First-principles data

* ordered AlSb0.75As0.25 [P-43m], K_{Al} center, alloy with an ordered atomic arrangement: HSE06 (remark: a further charge may be stable) highest stable charge 1 e, lowest stable charge -2 e
* Rh(CH2CHCH2)3* + O* → Rh(CH2CHCH2)2* + CH2CHCH2O* on Rh(111): harmonic transition-state theory on RPBE//rev-vdW-DF2 (remark: a lower path, on which other bonds change too, may exist; the barrier may be far too high, as the path may not begin at the reactant's lowest pose; only an estimate, as no saddle converged) log10 of the forward rate constant in s⁻¹ (200 °C, per site at unit coverages) 12.7, log10 of the forward rate constant in s⁻¹ (300 °C, per site at unit coverages) 12.7, log10 of the forward rate constant in s⁻¹ (400 °C, per site at unit coverages) 12.8
* Sb6/4H-SiC(0001):H (one H on each top-layer Si), most stable horizontal arrangement: r2SCAN+rVV10 (remark: the flat form isn't level) shortest Sb-Sb distance within the cluster 2.67 Å, shortest distance to a surface H atom 3.11 Å, net Bader charge on the cluster 0.07 e, net Hirshfeld spin moment on the cluster 0.1 μB, adhesion energy against the free cluster frozen in this shape (positive if bound) 0.78 eV
* an extra Al atom in amorphous GeSe, charge +2, mean over cells' lowest sites: r²SCAN (remark: a learned potential made the glass; charge or spin leaves the guest in some cells) Bader charge of Al 2.20 e, net spin moment 1 μB
* amorphous SiO2 with a surface OH concentration of 4.1 × 10¹⁴ cm⁻², etch step (*O)3SiF + HF(g) + iPrOH(g) → (*O)2SiF2 + *OH + CH3(CH(CH3)(OH))(g) (HF breaking the Si-O back bond, with iPrOH as the proton's relay), site: Si, initial bonds: F 1.58 Å, O 1.60 Å, O 1.61 Å, O 1.63 Å, bond broken: 1.61 Å, cell area: 1.45 nm²: rev-vdW-DF2//r2SCAN+rVV10 (remark: r2SCAN+rVV10 missed its lab check on barriers; a higher saddle may lie on the way; one patch of a glass that a learned potential made; one site of one small amorphous model; the reference surface relaxed to a lower form; the surface is metastable, as it has a lower form) activation barrier (from the adsorbed state) 1.02 eV
* ordered Hf0.5Zr0.5O2 [Pc], (Al_{Zr}–W_{Hf}) defect complex, polar orthorhombic phase, Hf and Zr in alternate (001) planes, charge -3, spin 1, about C1 symmetry, nucleus: W with 6 O at 2.09 to 2.26 Å and 1 Zr at 2.77 Å, part of the defect and with the most spin: PBEsol on HSE06 geometries (remark: transition-metal guests' couplings missed their lab check; the orbital term is left out, and may be large; the isotropic part lacks core polarization) axial ¹⁸³W hyperfine coupling b (A∥ = a + 2b) 6.55 MHz
* In2O3 (Ia-3) with Sb on 3.12% of the In sites (9.5×10²⁰ cm⁻³), periodic array of neutral dopants, site beside 6 O, at the undoped r2SCAN lattice, site symmetry -3, no spin-orbit coupling: TASK on r2SCAN geometries (remark: not checked against measurements; another form is close in energy, and other methods may prefer it) Fermi level above the conduction band edge (undoped host with as many electrons in rigid bands) 1.593 eV, density of states at the Fermi level (undoped host with as many electrons in rigid bands) 2.4e+21 per eV per cm³
* a-Al2O3 on a-InGaZn4O7, O atom (bonded to 3 Zn at 1.97 to 2.10 Å and 1 In at 2.10 Å; 2.9 Å from the defect's centre; 2.9 Å into the amorphous InGaZn4O7 from the interface) at an O vacancy with added N (charge -1; 2.1 Å into the amorphous InGaZn4O7 from the interface) in a stack: PBEsol ΔSCF on HSE06 geometries (remark: atoms' shifts narrowly missed their lab check; one small model of the interface) core-level O 1s binding-energy shift (relative to the mean line inside the amorphous InGaZn4O7 without the defect) -0.93 eV, initial-state part of the O 1s shift (relative to the mean line inside the amorphous InGaZn4O7 without the defect) -0.98 eV, final-state (screening) part of the O 1s shift (relative to the mean line inside the amorphous InGaZn4O7 without the defect) 0.05 eV
* Si on W's site in amorphous W50Si20N30, mean over sites: r²SCAN (remark: not checked against measurements; a learned potential made the glass; some hops differ from the host atom's; some hops don't start from their lowest state; only 2 sites gave a value; sites were chosen for an easy hop of the host's atom) binding energy to a neighbouring W vacancy (positive if they attract) 0.22 eV, activation energy of the vacancy hop relative to W's own (barrier difference less binding) -1.10 eV
* Si (Fd-3m) with Be on 3.12% of the Si sites (1.5×10²¹ cm⁻³), periodic array of neutral dopants, at the undoped r2SCAN lattice, no spin-orbit coupling: r²SCAN (remark: the same calculation in HSE06 missed its lab check) optical effective mass of the holes 0.440 m_e, unscreened plasma energy 3.12 eV
* amorphous In-Zn oxide (In:Zn = 1:3), Zn atom (bonded to 4 O; 2.79 Å from the defect) at an O vacancy with one H 3.2 Å away (charge -1; as H on metal; the missing O was bonded to 4 Zn; the metals nearest to the vacant site are Zn at 1.5 Å, Zn at 1.6 Å, Zn at 2.0 Å, Zn at 2.7 Å and Zn at 3.2 Å): HSE06 on r2SCAN geometries (remark: such values missed their lab check; a learned potential made the glass; it may ionize in a larger cell; metals trap two of the electrons, and in HSE06 such forms are almost never as stable as charge +1) quadrupole coupling C_Q of ⁶⁷Zn 28.3 MHz
* O vacancy with added Cl near the interface of HfO2/SiO2 on Si(001), 0.1 Å from the upper (001) face of Si, interface 1, into amorphous SiO2: HISS (remark: one site in one model; one charge is only metastable; the passivant doesn't stay bonded at the defect; its rebonding leaves an atom further out short of a bond; its depth differs with its charge; the same calculation in HSE06 missed its lab check) transition level above valence band of Si (0/-1) -1.40 eV
* bare amorphous Al2O3 substrate, Cl atom (bonded to Al of the surface) of reacted SiMe3Cl (split into C3H9Si (on O) and Cl (on Al)), surface coverage 0.90 nm⁻²: HSE06 ΔSCF on r2SCAN+rVV10 geometries (remark: not checked against measurements; one small patch, and a learned potential made the glass; other products may be lower) core-level Cl 2p3/2 binding-energy shift (relative to Cl bonded to Si in gaseous SiMe3Cl) -0.90 eV
* amorphous phase of In-Ga-Zn-O with 1:4:1 cation stoichiometry, In atom (neighbours O at 2.05, 2.08, 2.12, 2.19 and 2.26 Å; nearest metal Zn at 3.04 Å; 2.79 Å from the defect) at an O vacancy (charge +2; the missing O was bonded to 2 In and 1 Ga; nearest metals In at 2.3 Å, Ga at 2.7 Å, In at 2.8 Å, Ga at 3.1 Å and Ga at 3.3 Å): r²SCAN (remark: not checked against measurements; a learned potential made the glass; without the cell's charged background, about 0.2 eV higher per unit of positive charge; with the core hole its sign may differ) initial-state In 1s binding-energy shift (relative to its element's mean in the defect-free film) -0.06 eV, initial-state In 1s binding-energy shift (relative to the same atom without the defect) 0.30 eV
* cubic diamond (C), (Mg_{C}–H_{i}) defect complex, charge -1, Cs symmetry, local vibrational mode: the highest of 4, mainly a stretch of C-H: RPBE at r2SCAN's lattice (remark: may depend on the cell's size and k-points; rough, as the stretch pulls hard on its neighbours) harmonic wavenumber 3509 cm-1
* Al7BN8 [Cm], Mo_{i} center, alloy with an ordered atomic arrangement: HSE06 (remark: a lower state may be missing; less sure for a partly filled d or f shell; a charge may not be stable; the carriers may be the host's own; the host's gap may be too narrow; this method missed its lab check) transition level above valence band (-2/-3) 4.83 eV, transition level below conduction band (-2/-3) 0.22 eV
* amorphous oxide of Ga and Zn in the atomic ratio 5:1, Ga atom (bonded to 5 O; to 4 O without the defect; 3.32 Å from the defect) at interstitial H (charge -1; as a hydroxyl; nearest metals Ga at 2.2 Å, Zn at 2.5 Å, Ga at 2.5 Å, Ga at 2.7 Å and Ga at 3.1 Å): r²SCAN (remark: such values missed their lab check; a learned potential made the glass; metals trap two of the electrons; includes a lasting rearrangement of the glass) quadrupole coupling C_Q of ⁷¹Ga 9.8 MHz, field-gradient asymmetry η 0.44
* Al(hfac)Cl2 adsorbed on Al/Cu-terminated η2-CuAl(001) (axes b < c < a), hfac: hexafluoroacetylacetonate: rev-vdW-DF2 (remark: this method missed its lab check on binding energies) harmonic free energy of adsorption at 10 Pa (200 °C) -1.66 eV, harmonic free energy of adsorption at 10 Pa (300 °C) -1.35 eV, harmonic free energy of adsorption at 10 Pa (400 °C) -1.05 eV
* amorphous phase of In-Ga-Zn-O with 2:3:1 cation stoichiometry, In atom (bonded to 6 O; 3.48 Å from the defect) at an O vacancy holding two H (charge 0; as two H on metals; the missing O was bonded to 1 In and 2 Ga; nearest metals Ga at 2.0 Å, In at 2.1 Å, Ga at 2.5 Å, In at 3.0 Å and Ga at 3.4 Å): LAK on r2SCAN geometries (remark: such values missed their lab check, which had only other elements; a learned potential made the glass; the sign means little, as η is near 1) quadrupole coupling C_Q of ¹¹⁵In 202 MHz
* Nb(110) slab, initially bare, with N surface coverage of 6.5 atoms per square nanometre, surface unit cell of 0.92 nm²: r2SCAN+rVV10 (remark: a rebuilt layer, which a real surface needn't reach; from a provisional projection) mean ICOHP of the intact back bonds to Nb before the modification (surface Nb bonded to 2 N of the added atoms) -2.13 eV, mean ICOHP of the intact back bonds to Nb after the modification (surface Nb bonded to 2 N of the added atoms) -1.62 eV
* aqueous Ti-O scission with F⁻ as the etching species (TiF3-OTi(OH)3 cluster for TiO2), extra explicit waters: 3, etchant: 1 M, path: new group binds to the metal first: PBE0-D3(BJ)/SMD//B3LYP-D4 (remark: this method missed its lab check; the change with temperature is unreliable; the metal has fewer neighbors than in many solids, so may react far more easily than its film; the metal may hold too few waters; ωB97M-V's barriers on metals are below measured ones; forms with a further bridge, which can be much lower, were left out) log10 of the Eyring rate per bond in s⁻¹ (80 °C, 1 mol/L of etchant) 7.1
* amorphous Ta2O5 with 4.7 OH per nm², surface Ta atom (bonded to 5 O, and to N of the adsorbate; 3.7 Å below the adsorbate-free surface's top heavy atom) beside intact adsorbed pyridine, coverage 0.79 per nm²: r2SCAN+rVV10 (remark: one small patch, and a learned potential made the glass; the surface is metastable, as it has a lower form) shortest bond length Ta-O 1.90 Å, longest bond length Ta-O 1.98 Å, bond length Ta-N (to the adsorbate) 2.33 Å
* adsorbed N2H4 on Ir(211) (cyclopentadienyl precoverage 1.6 nm⁻²), 1.82 nm² surface supercell: optB88-vdW//rev-vdW-DF2 (remark: the same calculation in rev-vdW-DF2 missed its lab check on clean surfaces; the clean surface's cell may differ in width) change in adsorption energy from the clean surface (positive if weaker) 0.44 eV
* otherwise H-covered Si(110), band of the antisymmetric deformation of CH3 bonded to Si (2 modes per cell) at the reacting site after the step SiH3CH3(g) → SiH2CH3* + H* (at two bonded surface atoms (bare Ge and bare Ge)), 1.3 nm² cell: r2SCAN+rVV10 (remark: the product may have lower forms) harmonic wavenumber (intensity-weighted mean) 1443 cm-1, harmonic wavenumber with D in place of H 1042 cm-1